We ran rVV10 on HfPt2Se4Te2 (space group P-3m1) and found that its isotropic shear modulus μ (Hill approximation) is 24.51 GPa, its E_Hill is 61.97 GPa, its C11 is 120.7 GPa, its C12 is 36.37 GPa, its C13 is 23.74 GPa and its C33 is 41.99 GPa.
When KTlIn2Cl4 (space group P2/m, monoclinic) is calculated with PBEsol, the isotropic shear modulus μ (Hill approximation) is 7.13 GPa, the E_Hill is 19.30 GPa, the Poisson's ratio (Voigt–Reuss–Hill average) is 0.354, the polycrystalline longitudinal elastic wave velocity vl is 2.769 km s⁻¹ and the polycrystalline shear wave velocity is 1.318 km s⁻¹.
We ran SevenNet-l3i5 (machine-learned potential) on HfPdCuIn (space group F-43m) and found that its isotropic shear modulus μ (Hill approximation) is 27.48 GPa, its E_Hill is 77.06 GPa, its C11 is 150.2 GPa, its C12 is 121.5 GPa, its C44 is 42.38 GPa and its Poisson's ratio (Voigt–Reuss–Hill average) is 0.402.
We ran LDA on CuAgZnGeS4 (space group I-4, tetragonal) and found that its isotropic shear modulus μ (Hill approximation) is 29.97 GPa, its E_Hill is 80.49 GPa, its C11 is 108.8 GPa, its C12 is 71.92 GPa and its C13 is 73.28 GPa.
We ran MACE-MPA-0 (machine-learned potential) on CoAgSn4 (space group P4/mmm, tetragonal) and found that its isotropic shear modulus μ (Hill approximation) is 21.80 GPa, its E_Hill is 58.99 GPa, its C11 is 99.51 GPa, its C12 is 56.50 GPa, its C13 is 47.39 GPa and its C33 is 100.3 GPa.
When TlMgGaCl6 (space group P312, trigonal) is calculated with vdW-DF2, the isotropic shear modulus μ (Hill approximation) is 8.73 GPa, the E_Hill is 23.13 GPa, the C11 is 46.17 GPa, the C12 is 21.82 GPa and the C13 is 16.21 GPa.
When VW2MoSi8 (space group Pmmm, orthorhombic) is calculated with PET-OMat-S (machine-learned potential), the isotropic shear modulus μ (Hill approximation) is 155.5 GPa, the E_Hill is 370.9 GPa, the Poisson's ratio (Voigt–Reuss–Hill average) is 0.192, the polycrystalline longitudinal elastic wave velocity vl is 7.326 km s⁻¹, the polycrystalline shear wave velocity is 4.522 km s⁻¹ and the Debye temperature ΘD from the average sound velocity is 624.5 K.
We ran PBEsol on Hg3ZnSe2Te2 (space group R3m) and found that its isotropic shear modulus μ (Hill approximation) is 15.83 GPa, its E_Hill is 42.78 GPa, its C11 is 73.06 GPa, its C12 is 36.79 GPa, its C13 is 33.11 GPa and its C33 is 80.66 GPa.
We ran PBEsol on Pb2HgS3 (space group Cmcm) and found that its isotropic shear modulus μ (Hill approximation) is 23.15 GPa, its E_Hill is 61.16 GPa, its Poisson's ratio (Voigt–Reuss–Hill average) is 0.321, its polycrystalline longitudinal elastic wave velocity vl is 3.281 km s⁻¹, its polycrystalline shear wave velocity is 1.684 km s⁻¹ and its Debye temperature ΘD from the average sound velocity is 194.4 K.
When Sn2Si3Ge5 (space group R3m, rhombohedral) is calculated with GFN1-xTB (tight binding), the isotropic shear modulus μ (Hill approximation) is 30.49 GPa, the E_Hill is 79.59 GPa, the C11 is 112.5 GPa, the C12 is 47.00 GPa, the C13 is 41.91 GPa and the C33 is 126.6 GPa.
We ran SevenNet-l3i5 (machine-learned potential) on Ba4OSe3 (space group R-3m, rhombohedral) and found that its isotropic shear modulus μ (Hill approximation) is 8.12 GPa, its E_Hill is 22.62 GPa, its C11 is 42.92 GPa, its C12 is 38.46 GPa, its C13 is 24.20 GPa and its C33 is 59.01 GPa.
When AgInGa4S4Se4 (space group P-42m, tetragonal) is calculated with PET-OMat-S (machine-learned potential), the isotropic shear modulus μ (Hill approximation) is 14.92 GPa, the E_Hill is 38.94 GPa, the C11 is 53.42 GPa, the C12 is 37.71 GPa, the C13 is 20.27 GPa and the C33 is 43.40 GPa.
When MoPtAl2 (space group P4/mmm) is calculated with LDA (remark: doubtful: differences from other cells or methods may come from unequal k-meshes, smearings or other settings), the isotropic shear modulus μ (Hill approximation) is 70.07 GPa, the E_Hill is 188.7 GPa, the C11 is 294.8 GPa, the C12 is 143.3 GPa, the C13 is 189.9 GPa and the C33 is 215.0 GPa.
When Ca3Al4Zn2 (space group P-62m, hexagonal) is calculated with MACE-MPA-0 (machine-learned potential), the isotropic shear modulus μ (Hill approximation) is 28.65 GPa, the E_Hill is 71.93 GPa, the C11 is 80.04 GPa, the C12 is 24.55 GPa, the C13 is 39.00 GPa and the C33 is 77.37 GPa.
We ran PET-OMat-S (machine-learned potential) on AgAuNi10 (space group C2/m, monoclinic) and found that its isotropic shear modulus μ (Hill approximation) is 71.07 GPa, its E_Hill is 188.7 GPa, its ω_max(Γ) of the simulation cell is 277.5 1/cm, its excess enthalpy over a mechanical mixture of Cmmm AuNi5 and Cmmm AgNi5 is -1.723 meV/atom, its Poisson's ratio (Voigt–Reuss–Hill average) is 0.328 and its polycrystalline longitudinal elastic wave velocity vl is 5.177 km s⁻¹.
We ran MACE-MPA-0 (machine-learned potential) on Ba5TeSe4 (space group Immm, orthorhombic) and found that its isotropic shear modulus μ (Hill approximation) is 21.94 GPa, its E_Hill is 54.89 GPa, its Poisson's ratio (Voigt–Reuss–Hill average) is 0.251, its polycrystalline longitudinal elastic wave velocity vl is 3.679 km s⁻¹, its polycrystalline shear wave velocity is 2.121 km s⁻¹ and its Debye temperature ΘD from the average sound velocity is 207.7 K.